Task: estimate the HSE06 result for C$_6$H$_9$N$_5$O$_4$ in P$\bar{1}$.
Answer: calculated least direct gap 4.90 eV and calculated band gap with spin-orbit coupling 4.90 eV

Task: estimate the r2SCAN result for Ba2CuZn3Sn4 in P-4m2.
Answer: resistivity times mean free path along worst axis 40.6 ×10⁻¹⁶ Ω m²

Task: estimate the r2SCAN result for Ni$_5$Ir$_2$Zn in Fmm2.
Answer: mean Bader charge (Ni) 0.11 e, mean Bader charge (Ir) -0.50 e and mean Bader charge (Zn) 0.46 e

Q: What does r²SCAN+SOC give for KHgPS4 in P21/m?
A: The valence spin splitting is 0.00 meV, the valence spin splitting coefficient α is 0.00 eV Å, the conduction spin splitting is 0.00 meV and the conduction spin splitting coefficient α is 0.00 eV Å.

Task: estimate the r2SCAN result for Sr$_2$H$_3$I in P$\bar{3}$m1.
Answer: r2SCAN gap without the coupling 2.65 eV

Q: What does r²SCAN+U give for Cu$_4$MnCl$_6$F in F$\bar{4}$3m?
A: The site moments (Cu) is -0.18 μB and the site moments (Mn) is 4.42 μB.

Q: What does r2SCAN give for BaPdGa in Pbcm?
A: The electrons per atom (filled shells, Ga 4p) is 2.5 and the band centre from the Fermi level (filled shells, Ga 4p) is -2.49 eV.

Task: estimate the r2SCAN result for Sr$_2$Ru$_2$Ge$_2$N in C2/m.
Answer: resistivity times mean free path along worst axis 63.2 ×10⁻¹⁶ Ω m²